First-principles data

ZrTa2C (P63/mmc) by DFT (PBEsol) -> volume 15.8 Å^3/atom
Cd4SnSe5 (I4/mmm), -1% uniaxial strain along [110] by DFT (r2SCAN) -> a-axis length 4.052 angstrom, unit cell dimension c 28.81 angstrom, crystal density 6.763 g/cm3, average nearest-neighbor distance 2.829 angstrom, shortest bond length from Sn to its first coordination sphere 2.846 angstrom, longest Sn bond length in the first coordination shell 2.941 angstrom